{"compound": "Ge4Nb3Ti4Zr", "space_group": "Amm2, orthorhombic", "method": "DFT (PBEsol)", "volume [Å³/atom]": 16}